trigonal NbMoN$_{2}$ in P-3m1, No. 164, +1% uniaxial strain along [0001] by PBEsol → theoretical band gap 0.00 eV